Simulation summary

filled skutterudite Fe4P12Pr by AM05 (remark: 4f moments left out) => net magnetic moment 0.00 μB/atom